Simulation summary

formula	space group	case	functional	result
trigonal Al6SbAs5(10-10)	P31m, no. 157	film 6.1 angstroms in thickness	SCAN	calculated VBM–CBM gap 0.95 eV
ScAlIn2N4	P2/m	under -1% of biaxial strain in the (001) plane (on the ordered crystal's own axes)	PBEsol	calculated maximum bandgap in the neighbourhood of the Fermi energy 0.786 eV; calculated energy gap between occupied and unoccupied states 0.786 eV